Simulation summary

the third transition state in the aqueous cleavage of the Si-Ge bond of Si(GeH3)2(OH)-GeH3 (a cluster model of SiGe) by NH2O⁻, 3 further explicit waters, etchant at 1 mol/L, associative path; at this point: H transfer by B3LYP-D4/C-PCM => length of the Si–Ge bond to the leaving group 4.119 Å, imaginary frequency magnitude 1285 cm^-1
third intermediate in the aqueous cleavage of the Si-Ge bond of SiH-Ge at a corner of a ten-atom cage cut from silicon and capped with H, as on a (111) face, with Si elsewhere (a cluster model of SiGe) by F⁻, 3 further explicit waters, etchant at 1 mol/L, associative path; at this point: with the bond broken and a new group on the center by B3LYP-D4/C-PCM => length of the Si–Ge bond to the leaving group 4.450 Å
second intermediate in the aqueous cleavage of the Si-Ge bond of SiH(OH)2-GeH3 (a cluster model of SiGe) by F⁻ with NH4⁺, 3 further explicit waters, etchant at 1 mol/L, its parts already together, associative path; at this point: with the bond broken and a new group on the center by B3LYP-D4/C-PCM => length of the Si–Ge bond to the leaving group 4.181 Å, silicon–fluorine distance in the new bond 1.619 Å, angle θ between the newly formed bond and the bond to the leaving group (LG) 149 °
second intermediate in the aqueous cleavage of the Si-Ge bond of SiH(GeH3)(OH)-GeH3 (a cluster model of SiGe) by water (helped by NH3), 3 further explicit waters, etchant at 1 mol/L, associative path; at this point: with the bond broken and a new group on the center by B3LYP-D4/C-PCM => length of the Si–Ge bond to the leaving group 4.201 Å
the third intermediate in the aqueous cleavage of the Si-Ge bond of SiF3-Ge(GeH3)3 (a cluster model of SiGe) by HF2⁻, 3 further explicit waters, etchant at 1 mol/L, associative path; at this point: with the bond broken and a new group on the center by B3LYP-D4/C-PCM => length of the Si–Ge bond to the leaving group 4.523 Å
the second intermediate in the aqueous cleavage of the Si-Ge bond of Si(OH)3-GeH3 (a cluster model of SiGe) by F⁻ with NH4⁺, 3 further explicit waters, etchant at 1 mol/L, its parts already together, associative path; at this point: with the bond broken and a new group on the center by B3LYP-D4/C-PCM => length of the Si–Ge bond to the leaving group 4.314 Å, silicon–fluorine distance in the new bond 1.612 Å, angle θ between the newly formed bond and the bond to the leaving group (LG) 124 °
first intermediate in the aqueous cleavage of the Si-Ge bond of Si(OH)2-Ge on an edge of a ten-atom cage cut from silicon and capped with H, as on a (100) face, with Si elsewhere (a cluster model of SiGe) by OH⁻, 3 further explicit waters, etchant at 1 mol/L, associative path; at this point: adduct by B3LYP-D4/C-PCM => length of the Si–Ge bond to the leaving group 2.603 Å
the second transition state in the aqueous cleavage of the Si-Ge bond of Si(OH)3-Ge(SiH3)3 (a cluster model of SiGe) by HF2⁻, 3 further explicit waters, etchant at 1 mol/L, associative path; at this point: Si-Ge breaks by B3LYP-D4/C-PCM => length of the Si–Ge bond to the leaving group 2.934 Å, imaginary frequency magnitude 63 cm^-1